DFT-HSE06 gives Sb(Si)-N(i) in diamond cubic Si in Fd-3m (charge +1, spin 1/2, about Cs symmetry, nucleus: Si with 1 N at 1.77 Å and 3 Si at 2.33 to 2.44 Å, 3.04 Å from the atom with the most spin) (remark: sensitive to the k-mesh) a local spin population from Voronoi analysis of 0.016 electrons, a PAW-sphere s spin population of the atom of 0.006 electrons, a site-projected net spin of p character (PAW sphere) of 0.005 electrons and an integrated d spin density inside the atomic PAW sphere of 0.001 electrons.
PBEsol on HSE06 geometries predicts that Al on Ga's site next to interstitial F in InGaZnO4 in P2/m (Ga and Zn ordered in rows, charge +2, spin 3/2, about C1 symmetry, nucleus: F with 1 Al at 1.84 Å and 2 Zn at 2.01 to 2.03 Å, part of the defect, 2.28 Å from the atom with the most spin) has a local spin population from Voronoi analysis of 0.030 electrons.
PBEsol on HSE06 geometries predicts that C(O)-C(O) in monoclinic HfO2 in P21/c (charge +1, spin 1/2, on the O site with 3 Hf at a mean 2.08 Å and the O site with 3 Hf at a mean 2.08 Å, about C1 symmetry, nucleus: Hf with 6 O at 2.05 to 2.21 Å and 1 C at 2.36 Å, 2.36 Å from the atom with the most spin) has a local spin population from Voronoi analysis of 0.050 electrons.
PBEsol on HSE06 geometries predicts that Al on Si's site in HfSiO4 in I41/amd (charge 0, spin 1/2, about Cs symmetry, nucleus: Si with 4 O at 1.62 to 1.64 Å, 3.95 Å from the atom with the most spin) (remark: a lower, rearranged state exists) has a local spin population from Voronoi analysis of 0.000 electrons.